Simulation summary

When AgMnSe2(11-20) [R3m, #160] (5.5 Å film) is calculated with HISS (remark: not the ground state), the highest spin moment of any atom is 4.362 μB.
We ran DFT-r2SCAN on Cr3Fe [R-3m, #166] and found that its net magnetization is 0.6 μ_B/atom.
We ran GAM on Nb-site Ti in TaNbC2 [P4/nmm, #129] (1 in 8) and found that its DOS near EF (about ±0.4 eV) is 0.335 states/eV per atom.
When In3Al2PSb4(11-20) [R3m, #160] (4.4 Å film) is calculated with PBEsol+D3, the E_vac − E_VBM is 5.0 eV.
We ran DFT (LDA) on a neutral missing F atom (site 3 of 3) in Ruddlesden-Popper K3Cu2F7 (24-atom cell, from the pure elements) (remark: doubtful: it includes the strain energy of another functional's geometry) and found that its E_form is 3.6 eV.
We ran EAM (force field) on ZrTiPd6 [P6_3/mmc, #194] and found that its ΘD (elastic) is 237.9 K.
We ran SOGGA11 on NbCrB8 [C2/m, #12] and found that its volume per atom is 8 A^3/atom.
When CsPbI2Cl [Pmn21] is calculated with DFT-PBEsol (remark: doubtful), the mh* (harmonic average over directions) is 1.150 m0.